compound; space group; case; method; c-axis κl at T = 300 K obtained by solving the BTE at the HSE06 level [W/(m·K)]
Ag2CuAsS4; I-42m; temperature: 300; HSE06; 0.70
cesium copper tantalum selenide (Cs2CuTaSe4); #70; temperature: 300; HSE06; 0.20